Calculated properties

compound	symmetry	system	method	result	measured
Mg2AlGa3O8	R-3m	shear strain of +3% between the [11-20] and [1-100] directions	r2SCAN meta-GGA	lowest Γ-point phonon frequency excluding acoustic modes (imaginary reported as negative) 137.9 cm^-1; one-third of the trace of the high-frequency dielectric tensor 3.302; long-wavelength index of refraction (isotropic average) 1.817	-
ZrNb4	R-3m	-	PET-OMAD-S (machine-learned potential)	lowest Γ-point phonon frequency excluding acoustic modes (imaginary reported as negative) 96.10 cm^-1	-
Sc3Ru2Tl	P4/mmm	at the lattice parameters of Sc3Ru2Al	DFT (PBEsol)	lowest Γ-point phonon frequency excluding acoustic modes (imaginary reported as negative) 76.83 cm^-1	-
BaSrLa4Zn2O10	I422	-	r2SCAN+D3(BJ)-ATM	lowest Γ-point phonon frequency excluding acoustic modes (imaginary reported as negative) 52.97 cm^-1; one-third of the trace of the high-frequency dielectric tensor 4.407; long-wavelength index of refraction (isotropic average) 2.099; birefringence (ne − no) -0.038	-
MgLaNi2P2	P-3m1	-1.5% biaxial strain in the (11-20) plane, other dimensions held	HSE06 hybrid DFT	lowest Γ-point phonon frequency excluding acoustic modes (imaginary reported as negative) 124.5 cm^-1	-
SrO2	Cmcm	uniaxially strained by -2% along [100]	DFT (PBEsol)	lowest Γ-point phonon frequency excluding acoustic modes (imaginary reported as negative) 98.32 cm^-1; one-third of the trace of the high-frequency dielectric tensor 2.871; long-wavelength index of refraction (isotropic average) 1.694	-
cubic diamond (C)	-	uniaxially strained by -1.2% along [111]	r2SCAN+D4	lowest Γ-point phonon frequency excluding acoustic modes (imaginary reported as negative) 1333 cm^-1; one-third of the trace of the high-frequency dielectric tensor 5.756; long-wavelength index of refraction (isotropic average) 2.399; birefringence (ne − no) -0.030	unstrained C (diamond, Fd-3m): electronic permittivity = 5.7 (from n squared), refractive index = 2.417 (visible light); unstrained C (graphite, P63/mmc): size of the birefringence = 0.5 (single crystal)
Zr3S4Se2	C2/m	at the lattice parameters of Sn3S4Se2	rVV10	lowest Γ-point phonon frequency excluding acoustic modes (imaginary reported as negative) 55.88 cm^-1	-
NbCo2Cu	Fm-3m	-	DFT (PBEsol)	lowest Γ-point phonon frequency excluding acoustic modes (imaginary reported as negative) 210.0 cm^-1	-
NaZr2BiTe2	R-3m	external pressure of 1.5 GPa	r2SCAN meta-GGA	lowest Γ-point phonon frequency excluding acoustic modes (imaginary reported as negative) 74.64 cm^-1	-
rhombohedral Bi	R-3m	+1.6% isotropic strain within the (11-20) plane	HSE12	lowest Γ-point phonon frequency excluding acoustic modes (imaginary reported as negative) 96.96 cm^-1	-
CdSiN2	I-42d	-	DFT (PBEsol)	lowest Γ-point phonon frequency excluding acoustic modes (imaginary reported as negative) 124.9 cm^-1; one-third of the trace of the high-frequency dielectric tensor 5.806; long-wavelength index of refraction (isotropic average) 2.410; birefringence (ne − no) -0.070	-